Formula	Symmetry	Case	Theory	Remark	Result
second TS of Si-N bond scission by the OH⁻ ion in aqueous solution (Si(NH2)2(OH)-NHSiH3 cluster model of silicon nitride)	-	4 further explicit waters, etchant at 1 mol/L, associative path; at this point: H transfer	ωB97M-V/SMD//B3LYP-D4	-	Wiberg bond index of the Si–N bond to the leaving group 0.74; q_IAO(central Si) 1.75 e; IAO atomic charge on the departing N atom -1.18 e
short-circuited Ru(0001)/Hf0.5Zr0.5O2(100)/Ru(0001) capacitor with a tetragonal (P42/nmc) film	-	8 cation planes thick, ordered alloy, clamped to the polar phase's lattice, pseudocubic indices, fourfold axis in the plane along the polar phase's long axis, hcp Ru strained to fit the film, abrupt single-domain model	PBEsol on r2SCAN+rVV10 geometries	the same calculation in HSE06 missed its lab check; the electrode is strained by up to 5.9%	conduction band offset from the electrode Fermi level, mean of both interfaces 1.59 eV; valence band offset to the electrode Fermi level, averaged over both interfaces 2.66 eV
Si2N2O	Cmc21	O on N's site, net spin 1 μB at charge -2 and 0 μB at charge -3	r2SCAN	one charge is never the lowest (negative U); such energies were too low in their lab check	vertical photoionization energy for electron emission from charge state -3 2.01 eV; Eem for hole capture at q = -3 (vertical, if radiative) 3.61 eV
amorphous ternary oxide containing gallium and zinc in a mole ratio of 1 to 2	-	O atom (bonded to 1 Ga and 3 Zn; to 1 Ga and 2 Zn without the defect; 3.51 Å from the defect) at interstitial H (charge -1; as a hydroxyl; nearest metals Zn at 2.4 Å, Zn at 2.5 Å, Zn at 2.6 Å, Zn at 2.6 Å and Ga at 3.2 Å)	HSE06 on r2SCAN geometries	such values missed their lab check; a learned potential made the glass; metals trap two of the electrons, and in HSE06 such forms are almost never as stable as charge +1; includes a lasting rearrangement of the glass	C_Q(¹⁷O) -2.44 MHz
single Rh adatom at an A-type step on Rh(111) with Bi in every other edge site	-	-	transition-state theory on r2SCAN+rVV10 with PBEsol's prefactor	this method missed its lab check on barriers; the adatom is metastable, as it's lower once it enters or rearranges the surface; the slab's magnetism may be an artefact; the added element's arrangement is assumed; the prefactor is assumed, and may be tenfold off; only a scale, as the barrier is under 3 kT	intralayer hop rate per path on the terrace, 250 °C 2.7e+11 s⁻¹; intralayer hop rate per path on the terrace, 400 °C 4.9e+11 s⁻¹
pristine (111) facet of Pt	-	ordered monolayer of the amine C12H27N (R-NH2 → RNH2*, R = dodecyl), 5 molecules per nm², 1 per cell	optB88-vdW on rev-vdW-DF2 geometries	not checked against measurements; noisy by about 0.05 eV	work function of the surface without the monolayer 5.99 eV
α-quartz SiO2(0001), initially bare and closed by siloxane bridges, with 3.5 HF per nm² added	-	recoil ejection of SiF(OH) from the surface, kick along the outward normal to the group SiF(OH) as a whole, which has 2 Si-O bonds to the surface and whose Si lies 2.08 Å below the highest atom, 1.44 nm² cell at 0 K	r2SCAN	-	average Bader charge on the bonded O neighbours prior to recoil -1.62 e
β-Si3N4(0001) with 6.0 NH2 and 6.0 NH per nm²	-	etch step (*N)2(*NH)Si(CF3) + HF(g) + H2O(g) → (*N)2SiF(CF3) + *NH2 + H2O(g) (HF breaking the Si-N back bond (to *NH), with H2O as the proton's relay), 1.50 nm² cell	HSE06-D3(BJ)//r2SCAN+rVV10 with a ωB97M-V cluster correction	r2SCAN+rVV10 missed its lab check on barriers; a lower path may exist; a proton is already shared or passed in the adsorbed state; the path runs on past a lower adduct	intrinsic activation barrier (referenced to the adsorbed reactants) 2.38 eV; overall Ea (max. rise from any state to a later one, incl. desorption) 2.56 eV
beta-gallium sesquioxide	-	V_O–Ca_Ga pair, charge +2, spin 1/2, on the Ga site with 4 O at a mean 1.84 Å and the O site with 3 Ga at a mean 1.91 Å, about C1 symmetry, nucleus: Ca with 5 O at 2.10 to 2.71 Å, part of the defect, 2.34 Å from the atom with the most spin	HSE06	-	⁴³Ca quadrupolar coupling constant CQ 3.68 MHz; electric field gradient asymmetry parameter 0.12; local spin population from Voronoi analysis -0.004 electrons; l = 0 projected spin population in the atom's PAW sphere -0.001 electrons; d contribution to the site's PAW-sphere spin magnetisation -0.002 electrons
gallium mononitride (GaN)	-	Be_Ga–B_Ga pair, charge 0, spin 1/2, about Cs symmetry, nucleus: N with 1 B at 1.60 Å and 2 Ga at 2.01 Å, with the most spin	HSE06	-	isotropic hyperfine parameter A_iso of ¹⁴N 33.0 MHz; dipolar hyperfine coupling T of ¹⁴N (A∥ = A_iso + 2T) 37.9 MHz; ¹⁴N nuclear quadrupole coupling constant 4.02 MHz; electric field gradient asymmetry parameter 0.33; local spin population from Voronoi analysis 0.812 electrons; l = 0 projected spin population in the atom's PAW sphere 0.022 electrons
aluminium (Al)	No. 225	Ga solute substituting for Al at the 60° dislocation with Burgers vector 1/2⟨110⟩, Burgers vector 1/2⟨110⟩, line along ⟨110⟩, glide plane (111), one defect per 8.5 Å of line	PBEsol	the same calculation in r2SCAN missed its lab check	dislocation binding energy Eb (Eb > 0 means attraction) 0.08 eV
amorphous In-Zn oxide (In:Zn = 5:1)	-	In atom (with a share of the trapped electrons; neighbours O at 2.19, 2.24, 2.28 and 2.38 Å; nearest metal In at 2.81 Å; 2.91 Å from the defect) at interstitial H (charge -1; as a hydroxyl; nearest metals Zn at 2.4 Å, In at 2.6 Å, In at 2.9 Å, In at 3.0 Å and In at 3.0 Å)	r2SCAN ΔSCF	not checked against measurements; a learned potential made the glass; the structure isn't a minimum in HSE06; it may ionize in a larger cell; metals trap two of the electrons, and in HSE06 such forms are almost never as stable as charge +1; includes a lasting rearrangement of the glass; without the cell's charged background, about 0.2 eV higher per unit of positive charge	XPS chemical shift ΔEb of the In 3d level relative to its mean in the defect-free film 0.02 eV
amorphous In-Ga oxide (In:Ga = 1:5)	-	O atom (bonded to 3 Ga; 2.68 Å from the defect) at an O vacancy (charge +2; the missing O was bonded to 4 Ga; nearest metals Ga at 2.2 Å, Ga at 2.3 Å, Ga at 3.1 Å, Ga at 3.1 Å and Ga at 3.1 Å)	r2SCAN	such values missed their lab check; a learned potential made the glass; includes a lasting rearrangement of the glass	C_Q(¹⁷O) 5.55 MHz; quadrupolar asymmetry parameter ηQ 0.31
aqueous cleavage of the Si-O bond of Si-OH at a corner of the cage Si4O6, whose other corners bear H (a cluster model of SiO2) by F⁻	-	3 further explicit waters, etchant at 1 mol/L, an alternative to the lowest path found, associative path	r2SCAN-D4/SMD//B3LYP-D4	this method missed its lab check	maximum Gibbs energy rise from the reactants or any minimum to a later transition state at 25 °C 109.2 kJ mol⁻¹
Cu(acac)2 adsorbed on Al-terminated θ-CuAl2(001) precovered with 5.5 C2H5 per nm²	-	1.83 nm² cell, acac: acetylacetonate	r2SCAN+rVV10//rev-vdW-DF2	the same calculation in rev-vdW-DF2 missed its lab check on clean surfaces; the surface itself rearranges; the layer rearranges into a higher form than its reference, and a lower one may exist; an adsorbed state may be short-lived; it may split as it lands; the clean surface was searched harder than the layer	change in adsorption energy relative to the clean surface (positive = weaker binding) 3.52 eV
saddle point for the gas-phase TiBr4 + CH3SH → Ti(CH3S)Br3 + HBr protonolysis reaction	-	singlet path	ωB97X-D3(BJ)	-	r_H–Br (forming bond) 1.56 angstrom; Mayer bond order of the developing hydrogen–bromine bond 0.64